Ca2MgS3 (P-3m1) by r2SCAN → compression modulus 67 GPa
Sn<sub>6</sub>AgPt (R-3) by r2SCAN → compression modulus 60 GPa
Cr<sub>6</sub>V<sub>7</sub> (R-3m) by MACE-MPA-0 (machine-learned potential) → compression modulus 182 GPa
MoRh2 (I4/mmm) by PBEsol → compression modulus 282 GPa
Yb2O2Te (P-3m1), at 3 GPa by PET-OMat-S (machine-learned potential) → compression modulus 116 GPa
Pt<sub>2</sub>CoGe<sub>4</sub> (C2/m) by MACE-MPA-0 (machine-learned potential) → compression modulus 125 GPa
MgGeTe<sub>2</sub> (P4/mmm) by PET-OMAD-S (machine-learned potential) → compression modulus 52 GPa
Li<sub>2</sub>SiSeO<sub>6</sub> (R3) by PET-OMat-S (machine-learned potential) → compression modulus 94 GPa
PdCu (Pmmn), on the lattice of PdAg by PBEsol → compression modulus 64 GPa
SrTlO6I (P312) by r2SCAN → compression modulus 85 GPa
Ta<sub>2</sub>VSiC<sub>4</sub> (R3m) by SevenNet-l3i5 (machine-learned potential) → compression modulus 297 GPa
Zn<sub>6</sub>Gd<sub>2</sub>Ca (P6/mmm) by MACE-MPA-0 (machine-learned potential) → compression modulus 51 GPa